Formula & Symmetry & Theory & Result \\
\hline
Pd3 Sc5 & P6$_{3}$/mcm & r²SCAN & volumetric mass density 5.75 g/cm3; energy relative to the most stable decomposition products 35 meV/atom; cohesive energy per atom 4.74 eV/atom; electronic DOS g(E$_{F}$) 0.86 per eV per atom \\
Ga1 Nb7 & Im$\bar{3}$m & r²SCAN & volumetric mass density 8.47 g/cm3; energy relative to the most stable decomposition products 37 meV/atom; cohesive energy per atom 6.09 eV/atom; electronic DOS g(E$_{F}$) 1.02 per eV per atom \\
Ta2WTe6 & C2/m & r2SCAN+rVV10 & volumetric mass density 9.08 g/cm3; energy relative to the most stable decomposition products 32 meV/atom; cohesive energy per atom 4.70 eV/atom; electronic DOS g(E$_{F}$) 0.24 per eV per atom \\
Pt2 Sn2 Zn3 & P6$_{3}$/mmc & r²SCAN & volumetric mass density 10.76 g/cm3; energy relative to the most stable decomposition products -29 meV/atom; cohesive energy per atom 3.63 eV/atom; electronic DOS g(E$_{F}$) 0.25 per eV per atom \\
Ag1 La2 O1 P2 & C2/m & r²SCAN & volumetric mass density 6.06 g/cm3; energy relative to the most stable decomposition products 4 meV/atom; cohesive energy per atom 5.27 eV/atom \\
Cu16 Nb1 O24 Sr7 & P1 & r2SCAN+U & volumetric mass density 5.50 g/cm3; energy relative to the most stable decomposition products 115 meV/atom \\
Mo1 Ta1 Te4 & Pmn2$_{1}$ & r2SCAN+D4 & volumetric mass density 8.30 g/cm3; energy relative to the most stable decomposition products 8 meV/atom; electronic DOS g(E$_{F}$) 0.39 per eV per atom \\
half-Heusler TiPdSn & - & r2SCAN+rVV10 & volumetric mass density 7.80 g/cm3; energy relative to the most stable decomposition products -83 meV/atom; cohesive energy per atom 4.92 eV/atom \\